Computed values

Compound	Symmetry	Case	expt.	Method	Remark	Result
Ga4B3As7	R3m, No. 160	-	-	MS1	-	reciprocal of the direction-averaged inverse hole effective mass 0.175 m_0
CaTa2O6	C2/m	-	-	HSE06	doubtful	reciprocal of the direction-averaged inverse hole effective mass 1.375 m_0
Ba2Cs2PAs	P4mm, No. 99	-	-	LDA	doubtful	reciprocal of the direction-averaged inverse hole effective mass 1.001 m_0
AgNbWO6	P-421m	-	-	MS2	doubtful	reciprocal of the direction-averaged inverse hole effective mass 4.670 m_0
SrO	P6_3/mmc, No. 194	+1% biaxial strain in the (11-20) plane	-	LDA	-	reciprocal of the direction-averaged inverse hole effective mass 0.755 m_0; strain energy E_s 1.949 meV/atom; avg. in-plane stress (+ = tension) 2.052 GPa
Nb6Ti7Li2O30	P3, No. 143	-4.5% uniaxial strain along [1-100]	-	r2SCAN	doubtful	reciprocal of the direction-averaged inverse hole effective mass 2.611 m_0
wurtzite AlAs	-	-1% uniaxial strain along [0001]	-	PBEsol	-	reciprocal of the direction-averaged inverse hole effective mass 0.263 m_0; strain energy E_s 0.974 meV/atom; uniaxial normal stress (compression negative) -1.324 GPa
HgSe	P3_221, No. 154	+2.4% uniaxial strain along [1-100]	unstrained HgSe (zinc blende, F-43m): hole mass 0.78 m_e	mBJ	-	reciprocal of the direction-averaged inverse hole effective mass 1.231 m_0